## solid Mo(C5H5)(allyl)(CO)2, disordered molecular solid treated as ordered, P21/c symmetry, primitive cell of 8 formula units, packing assumed from the corresponding chromium compound
rev-vdW-DF2 results
remark: this method missed its lab check on differences between like compounds; probably too high, as the crystal has no thermal expansion or disorder
S<sub>gas</sub> − S<sub>solid</sub> at 298 K and 1 bar: 199 J/(mol K)